Calculated properties

DFT-PBEsol predicts that CaMgMo2O8 (P422) (remark: doubtful: the cell and its end members may not have kept one structure) has a mixing enthalpy with respect to P4/nbm CaMoO4 and P4/nbm MgMoO4 of 16.95 meV per atom.